Calculated properties

Q: What does DFT-HSE06 give for Cs2CeBr2Cl4 (space group I4/mmm)?
A: The calculated least direct gap is 2.91 eV, the calculated band gap with spin-orbit coupling is 2.65 eV and the calculated least direct gap with spin-orbit coupling is 2.70 eV.